## K4Ag2InAlAs4 in C2/m, temperature: 300
Boltzmann equation in r2SCAN results
mean width of the phonons, as a share of their frequency, at 300 K by the Boltzmann equation in r2SCAN: 10.70 %

## RaSiO3 in P-1, temperature: 300
Boltzmann equation in r2SCAN results
mean width of the phonons, as a share of their frequency, at 300 K by the Boltzmann equation in r2SCAN: 9.49 %

## cesium bismuth vanadium oxide (Cs2BiVO6) in Pnma, temperature: 300
Boltzmann equation in r2SCAN results
mean width of the phonons, as a share of their frequency, at 300 K by the Boltzmann equation in r2SCAN: 5.44 %
share of the lattice thermal conductivity that is tunnelling between modes at 300 K by the Boltzmann equation in r2SCAN: 24.61 %

## MnGeO4 in P2_1/c, temperature: 300, grain: 20
Boltzmann equation in r2SCAN results
mean width of the phonons, as a share of their frequency, at 300 K by the Boltzmann equation in r2SCAN: 0.84 %
share of the lattice thermal conductivity that is tunnelling between modes at 300 K by the Boltzmann equation in r2SCAN: 1.09 %